Simulation summary

Compound; Space group; Theory; Remark; E_form [eV per atom]
Cs2CdGeS3O; P1; MACE-MPA-0 (machine-learned potential); -; -1.03
W2Co3Ni3; R32; DFT-LDA; doubtful: it includes the strain energy of another functional's geometry; -0.08
La2Mn2CGe2; C2/m; DFT (PBEsol); -; -0.54
MgGe2I6; C2/m; r²SCAN+rVV10; -; -0.88
Zr5Ni3; P-4m2; SevenNet-0 (machine-learned potential); -; -0.09
SrCaRh2Ge2; P4mm; HSE06 hybrid DFT; -; -0.84
RuCoNi2; P-6m2; BEEF-vdW; doubtful: it includes the strain energy of another functional's geometry; 0.15
HfPd2P2; P-3m1; PET-MAD-S 1.6 (machine-learned potential); -; -0.81
orthorhombic antiperovskite Ca3SiO; Pnma; DFT (PBEsol); -; -1.54
Zr5Cu2Al; I4/mmm; r2SCAN meta-GGA; -; -0.21
K4BeP2; R-3m; PET-MAD-S 1.6 (machine-learned potential); -; -0.52
Y2Sc2GeBiTe2; P2/m; DFT-LDA; doubtful: it includes the strain energy of another functional's geometry; -1.09